Simulation summary

formula  case  theory  remark  result
low-density amorphous structure of InGaZnO4 at 5.24 grams per cubic centimetre  Zn atom (bonded to 4 O at 1.90 to 2.10 Å), defect-free, melt-quenched sample 6  LAK on r²SCAN geometries  such values missed their lab check; a learned potential made the glass  nuclear quadrupole coupling constant C_Q of ⁶⁷Zn 23.5 MHz
amorphous In-Ga-Zn-O (In:Ga:Zn = 1:1:4)  Zn atom (bonded to 5 O at 2.06 to 2.18 Å), defect-free, melt-quenched sample 2  r²SCAN with semicore states  such values missed their lab check; a learned potential made the glass  nuclear quadrupole coupling constant C_Q of ⁶⁷Zn -7.2 MHz
amorphous In-Ga-Zn-O (In:Ga:Zn = 1:1:2)  Zn atom (bonded to 4 O; 3.37 Å from the defect) at interstitial H (charge -1; as a hydroxyl; nearest metals Ga at 2.3 Å, Zn at 2.4 Å, Zn at 2.5 Å, Zn at 2.5 Å and In at 3.1 Å)  DFT (r2SCAN)  such values missed their lab check; a learned potential made the glass; it may ionize in a larger cell; metals trap two of the electrons, and in HSE06 such forms are almost never as stable as charge +1  nuclear quadrupole coupling constant C_Q of ⁶⁷Zn -18.4 MHz; electric-field-gradient (EFG) asymmetry η 0.35
amorphous In-Ga-Zn-O (In:Ga:Zn = 1:3:6)  Zn atom (bonded to 3 O and 1 H; to 4 O without the defect; 1.95 Å from the defect) at an O vacancy holding one H (charge -1; as H on metal; the missing O was bonded to 1 Ga and 3 Zn; nearest metals Ga at 1.8 Å, Zn at 1.9 Å, Zn at 2.2 Å, Zn at 2.6 Å and Zn at 3.3 Å)  LAK on r²SCAN geometries  such values missed their lab check; a learned potential made the glass; metals trap two of the electrons, and in HSE06 such forms are almost never as stable as charge +1  nuclear quadrupole coupling constant C_Q of ⁶⁷Zn 31.8 MHz
amorphous In-Zn-O with In:Zn = 1:1  Zn atom (bonded to 4 O at 1.92 to 2.03 Å) (the lower in coupling of 2 such), defect-free, melt-quenched sample 3  HSE06 on r²SCAN geometries  such values missed their lab check; a learned potential made the glass  nuclear quadrupole coupling constant C_Q of ⁶⁷Zn -12.6 MHz
amorphous In-Ga-Zn-O (In:Ga:Zn = 2:2:1)  Zn atom (bonded to 4 O; 2.22 Å from the defect) at interstitial H (charge -1; as a hydroxyl; nearest metals Zn at 2.2 Å, In at 2.5 Å, In at 2.6 Å, Ga at 2.7 Å and Zn at 2.7 Å)  LAK on r²SCAN geometries  such values missed their lab check; a learned potential made the glass; metals trap two of the electrons, and in HSE06 such forms are almost never as stable as charge +1; includes a lasting rearrangement of the glass  nuclear quadrupole coupling constant C_Q of ⁶⁷Zn -22.7 MHz
amorphous Ga-Zn-O with Ga:Zn = 1:2  Zn atom (bonded to 4 O; 3.69 Å from the defect) at interstitial H (charge +1; as a hydroxyl; nearest metals Zn at 2.3 Å, Ga at 2.4 Å, Ga at 2.8 Å, Zn at 3.0 Å and Zn at 3.1 Å)  LAK on r²SCAN geometries  such values missed their lab check; a learned potential made the glass; includes a lasting rearrangement of the glass  nuclear quadrupole coupling constant C_Q of ⁶⁷Zn -16.9 MHz
amorphous In-Ga-Zn-O (In:Ga:Zn = 2:1:2)  Zn atom (bonded to 4 O at 1.89 to 1.99 Å), defect-free, melt-quenched sample 4  DFT (r2SCAN)  such values missed their lab check; a learned potential made the glass  nuclear quadrupole coupling constant C_Q of ⁶⁷Zn 22.0 MHz; electric-field-gradient (EFG) asymmetry η 0.17